Computed values

Crystal; Space group; Case; Functional; Remark; Result
OH-terminated α-cristobalite SiO2(101) with 4.9 OH nm⁻² as single silanols; -; "reaction O-SnI3* + H2O → O-SnI2(OH)* + HI (co-reactant's ligand exchange; following O-H* + SnI4 → O-SnI3* + HI; the grafted Sn is bonded to one O of the surface), 1.63 nm² cell"; transition-state theory on r2SCAN+rVV10; "this method missed its lab check on barriers; the products lie above the transition state; the saddle may be that of another motion"; "common logarithm of the reaction rate in s⁻¹ per open site under 1 Torr of reactant gas at 100 °C -2.8; common logarithm of the reaction rate in s⁻¹ per open site under 1 Torr of reactant gas at 200 °C -2.2; common logarithm of the reaction rate in s⁻¹ per open site under 1 Torr of reactant gas at 300 °C -1.7; common logarithm of the reaction rate in s⁻¹ per open site under 1 Torr of reactant gas at 400 °C -1.4; common logarithm of the rate coefficient in s⁻¹ for reaction from the adsorbed state at T = 100 °C -2.2; common logarithm of the rate coefficient in s⁻¹ for reaction from the adsorbed state at T = 200 °C 0.7"
an O vacancy with added 2 H near the interface of amorphous Al2O3 on β-Ga2O3(-201); -; 3.1 Å into the amorphous Al2O3 from interface 1; HSE06; "one site in one model; the passivant doesn't stay bonded at the defect; its depth differs with its charge"; M_tot (spin) for charge state +4 0.00 μ_B
an O vacancy with 2 N in place of 2 O beside it near the interface of amorphous HfO2 on amorphous In2O3; -; 6.5 Å into the amorphous In2O3 from interface 1; r2SCAN; "one site in one model; one charge is only metastable; the glass itself may hold the carrier; involves a charge at which two N have bonded as N2 or its anion; the defect moves or rebonds away from this site; includes a wider rearrangement of the stack; the same calculation in HSE06 missed its lab check"; "(+6/+5) charge transition level above the VBM of amorphous In2O3 1.56 eV; (+5/+4) charge transition level above the VBM of amorphous In2O3 1.43 eV"
AlH(CH3)2* → AlH(CH3)* + CH3* step on a mixed Al/Ir-terminated IrAl(110) slab carrying 2.9 co-adsorbed CH2CHCH2 per nm²; -; 1.02 nm² cell; RPBE//rev-vdW-DF2; "a bond is so stretched that an adsorbate may be little more than its pieces; the barrier may be far too high, as the path may not begin at the reactant's lowest pose"; reverse activation barrier from the separately adsorbed products 1.62 eV
β-ZrF4 (100) surface; -; ligand transfer F* + HBr → Br* + HF, which hands Br to a top Zr atom (originally bonded to 6 F), 1.54 nm² cell; r2SCAN+rVV10; "this method missed its lab check on barriers; a barrierless path may exist"; "activation energy from the adsorbed state 0.58 eV; TS energy relative to separated reactants -0.06 eV; barrier for the reverse step, starting from the adsorbed products 0.24 eV"
otherwise uncovered AlAs(110); -; reaction H* + H* → H2(g) (recombinative desorption) at two bonded surface atoms (Al-H and As-H), 1.36 nm² cell; r2SCAN+rVV10; -; "H···H distance at the TS (bond formation) 1.26 Å; saddle-point distance R(Al···H) of the bond broken in the reaction 1.65 Å; saddle-point distance R(As···H) of the bond broken in the reaction 1.74 Å; lower bound on the imaginary frequency of the transition state 841 cm⁻¹"
monoclinic hafnium oxide; -; W_Hf–Mg_Hf pair, in its lowest form at each charge; HSE06; not checked against measurements; "(1−/2−) thermodynamic transition level above the valence band edge 4.00 eV; dε(-1/-2)/dP, referenced to the VBM 18 meV/GPa; pressure derivative of the (-1/-2) level depth below the conduction-band minimum -18 meV/GPa"
cluster of 3 Ru atoms on the 2×1-reconstructed Si(100) surface with one H adsorbed on each dimer atom; -; lowest form found, including any reaction with the surface; r2SCAN+rVV10; "an atom lies within the surface; the lowest form lies wholly beneath the top layer; it reacts with the surface, and a lower structure may well be missing"; "shortest adsorbate–Si(surface) distance 2.37 Å; net Hirshfeld spin moment of the cluster 0.0 μ_B"
a single Bi adatom at a close-packed step of fcc Co(100); -; -; RPBE; the same calculation in r2SCAN+rVV10 missed its lab check on barriers; "Ed on the upper terrace (hop mechanism) 0.459 eV; activation energy for hopping down over the step edge, starting at the upper edge 0.786 eV; Ehrlich–Schwoebel barrier for hopping (step-descent saddle energy minus terrace saddle energy) 0.330 eV; step-down diffusion barrier via atomic exchange, relative to the upper-edge site 0.919 eV; EES (exchange), descent saddle relative to terrace saddle 0.463 eV"
c-ZnS:I (F-43m) with I_S on 6.25% of S sites, 1.6×10²¹ cm⁻³; -; periodic array of neutral dopants, at the undoped r2SCAN lattice, no spin-orbit coupling; TASK on r2SCAN geometries; the same calculation in HSE06 missed its lab check; computed carrier-induced bandgap shift at matched electron density (undoped host, uniform neutralising background) -0.097 eV
interstitial O in amorphous In-Ga-Zn oxide (In:Ga:Zn = 2:1:1); -; at a site where it rests at charge 0 as a peroxide ion, with O bonded to In at 2.25 Å, In at 2.34 Å, and O bonded to In at 2.23 Å, In at 2.29 Å, In at 2.30 Å, Fermi level at the conduction band minimum, against ½O2; HSE06; "a learned potential made the glass; not checked against measurements, and a related check on crystals missed; one site in one model; includes a lasting rearrangement of the glass"; defect formation energy, q = -2 -0.78 eV
isolated Ag atom dissolved in a-SiOₓ of composition x = 1.5; -; mean over cells' lowest sites; PBEsol on r2SCAN geometries; "not checked against measurements; the glass is a bond-switching model; charge or spin leaves the guest in some cells"; "(1+/0) thermodynamic transition level above the valence band edge 1.05 eV; (0/1−) thermodynamic transition level above the valence band edge 1.78 eV"
the aqueous cleavage of the Si-Si bond of SiH2F-SiH3 (a cluster model of silicon) by acid hydrolysis with H3O⁺; -; 3 further explicit waters, etchant at 1 mol/L, an alternative to the lowest path found, direct path with no adduct; LC-ωPBE-D3(BJ)/SMD//B3LYP-D4; "this method missed its lab check; probably too high, as the hydronium must stay beside the bond"; maximum Gibbs energy rise from the reactants or any minimum to a later transition state at 25 °C 166.4 kJ/mol
added boron atom in amorphous TaN; -; mean over cells, without zero-point energy; r2SCAN; "not checked against measurements; the glass itself settled at a site, which makes this unsure; a most stable site has a host atom moved to another place, and a lower one may have been missed; a learned potential made the glass"; Es at the most stable site per atom (α-rhombohedral B reference) -0.69 eV
tantalum diboride; P6/mmm; point defect Mg_i; optB86b-vdW on r2SCAN geometries; "not checked against measurements; it pushes an atom of B off its site"; heat of solution of Mg from bulk magnesium 9.46 eV
elementary step Ru(CO)5* → Ru(CO)4* + CO* over Ru(0001) in the presence of 7.5 preadsorbed NH species per nm²; -; 1.59 nm² cell; rev-vdW-DF2; the layer has a lower arrangement that the search missed; "breaking Ru-O bond distance at the TS 2.87 Å; modulus of the imaginary harmonic frequency of the transition structure on a rigid slab 49 cm⁻¹; Bader charge on the adsorbate in the transition state (net) -1.42 e; ZPE correction to Ea,fwd -0.01 eV"